Nb$_6$AsP$_5$ in Cm, +1% uniaxial strain along [001] / PBE / atomic volume 16.3 A^3/atom
Ti3Ni3Al2 in Pm, -2% uniaxial strain along [001] / MEAM (force field) / atomic volume 13.7 A^3/atom
BaO in P4/nmm / LDA / atomic volume 19.1 A^3/atom
Ba$_2$SnTiO$_6$ in P4mm / SevenNet-l3i5 (machine-learned potential) / atomic volume 14.1 A^3/atom